First-principles data

Formula & System & Theory & Remark & Result \\
\hline
CoCp(CO)2 adsorbed on bare bixbyite Y2O3(111) & coverage 0.52 per nm², intact & r2SCAN+rVV10 & - & deformation energy of the surface 1.27 eV; deformation energy of the adsorbate 1.88 eV; interaction energy of the deformed adsorbate and surface -5.17 eV; nonlocal dispersion term of the adsorption energy -0.58 eV \\
GaMe3 adsorbed on fluorinated β-Ga2O3(010), with 2.9 terminal F and 8.7 bridging F per nm² & intact molecule, surface coverage 0.73 nm^-2 & r2SCAN+rVV10 & partly dissociated, with a bond stretched by over 18%; the surface is metastable, as it has a lower form; at best metastable, as a reacted form is lower in r2SCAN+rVV10 & deformation energy of the surface 1.45 eV; deformation energy of the adsorbate 2.07 eV; interaction energy of the deformed adsorbate and surface -4.88 eV; nonlocal dispersion term of the adsorption energy -0.41 eV \\
TaF$_5$ adsorbed on the hydroxylated (0001) surface of α-Al$_2$O$_3$, with 15.3 bridging OH groups per nm² & intact molecule, surface coverage 0.73 nm^-2 & r2SCAN+rVV10 & a bond of the surface opens & deformation energy of the surface 1.01 eV; deformation energy of the adsorbate 0.98 eV; interaction energy of the deformed adsorbate and surface -4.00 eV; nonlocal dispersion term of the adsorption energy -0.35 eV; zero-point energy change on adsorption 0.02 eV; highest harmonic wavenumber of the adsorbate 702 cm-1 \\
AlMe2(OiPr) adsorbed on bare Si0.5Ge0.5(100), with buckled dimers (p(2×2)) & intact molecule, surface coverage 0.82 nm^-2 & r2SCAN+rVV10 & one random arrangement of the alloy; at best metastable, as a reacted form is lower in r2SCAN+rVV10 & deformation energy of the surface 0.46 eV; deformation energy of the adsorbate 1.32 eV; interaction energy of the deformed adsorbate and surface -4.40 eV; nonlocal dispersion term of the adsorption energy -0.48 eV \\
di-sec-butylamine adsorbed on α-cristobalite SiO2(101) with 4.9 single silanols per nm² & coverage 0.61 per nm², intact & r2SCAN+rVV10 & - & deformation energy of the surface 0.44 eV; deformation energy of the adsorbate 0.06 eV; interaction energy of the deformed adsorbate and surface -1.63 eV; nonlocal dispersion term of the adsorption energy -0.43 eV \\
AlMe3 adsorbed on θ-TaN(0001), with a full layer of NH in the places of the next N & intact molecule, surface coverage 1.12 nm^-2 & r2SCAN+rVV10 & an idealized termination & deformation energy of the surface 0.81 eV; deformation energy of the adsorbate 0.79 eV; interaction energy of the deformed adsorbate and surface -2.50 eV; nonlocal dispersion term of the adsorption energy -0.46 eV \\
CH$_3$F adsorbed on hydroxylated m-ZrO$_2$($\bar{1}$11), 4.5 bridging OH nm⁻² & intact molecule, surface coverage 0.75 nm^-2 & r2SCAN+rVV10 & - & deformation energy of the surface 0.06 eV; deformation energy of the adsorbate 0.02 eV; interaction energy of the deformed adsorbate and surface -0.72 eV; nonlocal dispersion term of the adsorption energy -0.18 eV; zero-point energy change on adsorption 0.04 eV; highest harmonic wavenumber of the adsorbate 3164 cm-1 \\
SiMe2(NMe2)2 adsorbed on bare monoclinic HfO2(-111) & intact molecule, surface coverage 0.76 nm^-2 & r2SCAN+rVV10 & at best metastable, as a reacted form is lower in r2SCAN+rVV10 & deformation energy of the surface 0.36 eV; deformation energy of the adsorbate 0.73 eV; interaction energy of the deformed adsorbate and surface -2.93 eV; nonlocal dispersion term of the adsorption energy -0.80 eV \\